Calculations on CuC2NH5I [No. 2] with HSE06+D3 yield a calculated E_gap of 3.7 eV.

Calculations on monoclinic BaSi2O5 with hybrid DFT (HSE06) yield a calculated E_gap of 6.6 eV.

With G0W0 with spin-orbit coupling, we obtain for pseudowollastonite-type SrSiO3 a calculated E_gap of 7.8 eV.

Calculations on ZnSb2O4 [P42/mbc] with HSEsol yield a calculated E_gap of 3.5 eV.

With hybrid DFT (HSE06), we obtain for Zn5Al2S8 [No. 119] a calculated E_gap of 3.6 eV.

Calculations on orthorhombic CaHfO3 [No. 62] with evGW0 yield a calculated E_gap of 7.2 eV.

Calculations on ordered In0.25Ga0.75Te [No. 97] with hybrid DFT (HSE06) yield a calculated E_gap of 0.3 eV.

Calculations on ZnIn2SnO6 [No. 146] with r2SCANh yield a calculated E_gap of 2.8 eV.